Simulation summary

We ran HSE06 on r²SCAN geometries on an O atom (bonded to 2 Ga and 1 Zn; 3.52 Å from the defect) at an O vacancy holding one H (charge -1; as H on metal; the missing O was bonded to 2 Ga and 2 Zn; nearest metals Zn at 1.6 Å, Ga at 1.8 Å, Ga at 2.1 Å, Zn at 2.2 Å and Ga at 3.2 Å) in amorphous Ga-Zn oxide (Ga:Zn = 5:1) (remark: such values missed their lab check; a learned potential made the glass; metals trap two of the electrons) and found that its nuclear quadrupole coupling constant C_Q of ¹⁷O is -2.57 MHz.
We ran HSE06 on r²SCAN+rVV10 geometries on o-HfO₂ (Pca2_1) anion-doped with Se on 1.56% of the anion sublattice (Hf₃₂O₆₃Se simulation cell under stress-free conditions, homogeneous 180° switching with the roles of the ferroelectric and spacer layers reversed) (remark: not checked against measurements; may be too low, as this method's own top may lie elsewhere) and found that its transition-state energy for polarization switching, relative to the initial polar state is 36.5 meV per formula unit.
When the homogeneous gas-phase protolytic reaction between Al(C₂H₅)I₂ and HI producing AlI₃ and C₂H₆ is calculated with CCSD(T)//ωB97X-D3(BJ) (remark: the same calculation in ωB97M-V missed its lab check on activation energies; its basis overbinds saddles with such heavy atoms, so the barrier is probably too low), the H(TS) − H(separated reactants) at 298 K on the singlet (S = 0) surface is 16.0 kJ mol⁻¹.
We ran RPBE//rev-vdW-DF2 on the reaction HI* → H* + I* on Mo(110) precovered with 1.1 PhMe per nm² (surface cell area 1.75 nm²) (remark: the clean surface was searched harder than the layer; the clean surface's cell may differ in width; the clean surface's value is doubtful) and found that its coverage-induced shift of the transition-state energy from its clean-surface value, both relative to the gas phase is 0.11 eV.
When the band of the bend of OH bonded to two Hf (the 2nd highest in wavenumber of 4 such; one mode per cell) at the reacting site after the step O-H* + O-Hf(OH)3* → (O)2Hf(OH)2* + H2O (earlier: HfCl4 binds at O-H and loses Cl as HCl, then H2O replaces the grafted group's Cl with OH, releasing HCl (three times)) on hydroxylated monoclinic HfO₂(1̄11) slab carrying 2.3 bridging and 2.3 terminal OH groups per square nanometer (cell area 1.3 nm²) is calculated with r²SCAN+rVV10 (remark: not checked against measurements; the product may have lower forms), the absolute IR intensity A per cell (E-field perpendicular to the surface) is 26 km/mol.
When a C atom (in C2H6N; bonded to 3 H and N; one of 2 alike) of the adsorbed product of the step Hf(NMe2)4 → Hf(NMe2)3* + NMe2* on clean (110)-oriented InAs surface (surface coverage 0.64 nm⁻²) is calculated with PBEsol ΔSCF on r²SCAN+rVV10 geometries (remark: not checked against measurements; the product may have lower forms), the core-level shift of C 1s, referenced to C bonded to 3 H and N in isolated Hf(NMe2)4, mean of 8 such atoms is -1.50 eV.
We ran G0W0@ωB97X-D3(BJ)//ωB97X-D3(BJ) on gaseous BF3(NCMe) (name: (acetonitrile)trifluoroboron) and found that its electron binding energy of occupied level 1, numbered downward from the highest with degenerate levels taken together is 13.8 eV, its electron binding energy of occupied level 2, numbered downward from the highest with degenerate levels taken together is 14.0 eV, its electron binding energy of occupied level 3, numbered downward from the highest with degenerate levels taken together is 14.4 eV, its electron binding energy of occupied level 4, numbered downward from the highest with degenerate levels taken together is 14.8 eV, its electron binding energy of occupied level 5, numbered downward from the highest with degenerate levels taken together is 15.0 eV and its electron binding energy of occupied level 6, numbered downward from the highest with degenerate levels taken together is 17.6 eV.
We ran rev-vdW-DF2//r²SCAN+rVV10 on the reaction Mg* + 2 Cl* + CNCH3(g) → Mg vacancy + MgCl2(CNCH3)(g) at a top Mg atom (originally bonded to 5 Cl) on (101̄4) facet of MgCl₂ (1.56 nm² surface cell) (remark: not checked against measurements) and found that its ΔE_rxn per atom removed (overall reaction) is 2.04 eV.
When Nᵢ-S_Si in Si (charge 0, Cs symmetry, local vibrational mode: the highest of 3) is calculated with RPBE at r²SCAN's lattice (remark: may depend on the cell's size and k-points), the harmonic vibrational wavenumber is 1010 cm^-1.
When vacancy-mediated migration of potassium in TiSi₂ [Cmcm] (substituting for Si, with an Si vacancy partner, cell setting a < c < b) is calculated with optB86b-vdW on r²SCAN geometries (remark: not checked against measurements), the E_b(solute–vacancy), with E_b > 0 for attraction is 1.65 eV.
When SiH₄(ads) on Si-terminated t-WSi₂(112) with preadsorbed Si (7.2 nm⁻²) (surface cell area 1.24 nm²) is calculated with r²SCAN+rVV10//rev-vdW-DF2 (remark: the same calculation in rev-vdW-DF2 missed its lab check on clean surfaces), the adsorbate binding energy (negative = attractive) is -0.28 eV and the ΔΔE_ads vs. clean surface (positive = weaker binding) is -0.05 eV.
We ran LAK on r²SCAN geometries on an O atom (bonded to 1 In, 1 Ga and 2 Zn; 3.04 Å from the defect) at an O vacancy holding one H (charge +1; as H on metal; the missing O was bonded to 2 In and 1 Ga; nearest metals In at 2.0 Å, Ga at 2.0 Å, In at 2.1 Å, Ga at 3.2 Å and Zn at 3.6 Å) in amorphous phase of In-Ga-Zn-O with 2:1:2 cation stoichiometry (remark: such values missed their lab check; a learned potential made the glass; includes a lasting rearrangement of the glass; the sign means little, as η is near 1) and found that its nuclear quadrupole coupling constant C_Q of ¹⁷O is 2.07 MHz.
We ran DFT (PBEsol) on W at the coincidence interface of Ir(111) with Si-terminated 3C-SiC(111) (one solute atom per 0.77 nm², matched at 4:3 surface cells, rotated by 30°, SiC strained by 1.9% and 1.9%) (remark: not checked against measurements; an idealized interface, with no sites tried inside the SiC) and found that its solute segregation energy to the lowest-energy site from a substitutional site in bulk Ir (negative if bound) is -0.07 eV.
When Mg_Al-Mg_Al in AlN (charge -1, spin 1/2, about Cs symmetry, nucleus: N with 3 Al at 1.84 to 1.87 Å and 1 Mg at 2.01 Å, 3.23 Å from the atom with the most spin, mean of 2 alike) is calculated with r²SCAN on HSE06 geometries (remark: in a test radical the isotropic part was over 25% off the all-electron value), the ¹⁴N isotropic hyperfine coupling constant is 3.12 MHz and the nitrogen-14 anisotropic hyperfine parameter (A∥ − a)/2 is 2.56 MHz.
We ran PBEsol ΔSCF on r²SCAN geometries on a Zr atom (bonded to 4 O at 2.20 to 2.29 Å and 1 N at 2.27 Å; bonded to the added N; 2.4 Å into the orthorhombic Hf0.5Zr0.5O2 from the electrode's outer plane that the polarization points towards) at interstitial N (1.4 Å outside the electrode's outer plane that the polarization points towards) in a stack of o-phase Hf₀.₅Zr₀.₅O₂ MIM stack with TiN(111) as both electrodes (remark: atoms' shifts narrowly missed their lab check; one small model of the interface; the stack's own moments are left out; without the defect, a final state screened by an electron from the metal, up to 1 eV under the poorly screened one; a final state screened by an electron from the metal, up to 1 eV under the poorly screened one) and found that its defect-induced shift in the Zr 3d binding energy of the same atom is 0.33 eV, its Zr 3d ΔBE, initial-state part (with defect minus without, same atom) is 0.23 eV and its ΔE_B^final(Zr 3d), screening term only, vs. the same atom without the defect is 0.10 eV.
When the vapor-phase ligand metathesis of Hf(CH₃)Cl₃ with Al(CH₃)₃ giving Hf(CH₃)₂Cl₂ and Al(CH₃)₂Cl is calculated with collision-limit rate theory on PBE0-D3(BJ)//ωB97X-D3(BJ) (remark: not checked against measurements; no saddle was found, and the real rate may be far lower), the upper bound on log10(k_∞/cm³ molecule⁻¹ s⁻¹) at 100 °C is -12.1, the upper bound on log10(k_∞/cm³ molecule⁻¹ s⁻¹) at 200 °C is -11.4, the upper bound on log10(k_∞/cm³ molecule⁻¹ s⁻¹) at 300 °C is -10.8 and the upper bound on log10(k_∞/cm³ molecule⁻¹ s⁻¹) at 400 °C is -10.5.
We ran ωB97M-V/C-PCM//B3LYP-D4 on the aqueous cleavage of the Ge-O bond of GeH(GeH3)2-OH (a cluster model of germanium) by H3PO4 (3 further explicit waters, etchant at 1 mol/L, associative path) (remark: this method missed its lab check; rough, as its top isn't a saddle) and found that its Gibbs energy of activation at 25 °C taken as the largest increase from the reactants or any preceding minimum is 72.0 kJ mol⁻¹ and its log10 of the per-bond transition state theory rate in s⁻¹ at 25 °C in 1 M etchant is 0.2.
We ran DFT (r2SCAN) on B_Ga-B_Ga in GaN (charge +1, C1 symmetry, local vibrational mode: the 7th highest of 13 found about its light atoms, in a phonon gap) (remark: its lab check passed, but had no case like this; further local modes may be missing) and found that its Δω_harm (¹¹B → ¹⁰B, both defect B atoms) is 3.4 cm^-1.
We ran r²SCAN with semicore states on an In atom (bonded to 5 O at 2.04 to 2.17 Å) in amorphous phase of In-Ga-Zn-O with 5:1:6 cation stoichiometry (undefected host, quenched structure no. 6) (remark: such values missed their lab check, which had only other elements; a learned potential made the glass) and found that its nuclear quadrupole interaction constant C_Q(¹¹⁵In) is 44 MHz.
When the band of the B-O stretch of O bonded to B and Si (mixed with the symmetric B-O stretch of OH bonded to B; one mode per cell) at the reacting site before the step B-O-H* + HfCl4 → B-O-HfCl3* + HCl (earlier: BCl3 binds at O-H and loses Cl as HCl, then H2O replaces the grafted group's Cl with OH, releasing HCl (twice)) on hydroxylated (101) face of α-cristobalite SiO₂ with 4.9 OH nm⁻² present as single silanols (cell area 1.6 nm²) is calculated with rev-vdW-DF2, the mean length of the bonds involved in the stretch is 1.364 Å.
When Br on F's site in orthorhombic YF3 [Pnma] (on the 4c site with 3 Y + 8 F neighbours at a mean 2.63 Å, with the pure elements as reservoirs) is calculated with r²SCAN with HSE06 band edges (remark: not checked against measurements), the midgap formation energy is 5.32 eV and the thermodynamically stable charge state at E_F = E_VBM + E_g/2 is 0.00 e.
We ran transition-state theory with Eckart tunneling on PW6B95-D3(BJ)//ωB97X-D3(BJ) on the gas-phase abstraction Rh(MeCp)(chd) + Br → Rh(cyclo[CH2CHCHCHCHCH])(MeCp) + HBr (chd: 1,3-cyclohexadiene) (remark: not checked against measurements; overstated, as the saddle lies below the reactants) and found that its decadic logarithm of the reaction rate constant in cm³ per molecule per second at 100 °C in the high-pressure limit is -9.6, its decadic logarithm of the reaction rate constant in cm³ per molecule per second at 200 °C in the high-pressure limit is -9.7, its decadic logarithm of the reaction rate constant in cm³ per molecule per second at 300 °C in the high-pressure limit is -9.9 and its decadic logarithm of the reaction rate constant in cm³ per molecule per second at 400 °C in the high-pressure limit is -10.1.
When Wᵢ in sellaite (MgF₂) is calculated with hybrid DFT (HSE06) (remark: a lower state may be missing; a charge may not be stable; a further charge may be stable; this method missed its lab check), the lower end of the stable charge-state range is -2 e.
When an ordered monolayer of the carboxylic acid C3H6O2 (R-COOH → RCOO* + ½ H2, R = ethyl) on pristine (110) facet of Ta (2-molecule cell, 3.72 molecules/nm²) is calculated with optB88-vdW on rev-vdW-DF2 geometries (remark: not checked against measurements; a carboxylate has bent over, and binds through its carbon too), the monolayer formation energy per molecule from the uncoated substrate and the vapor (negative values favorable) is -3.65 eV.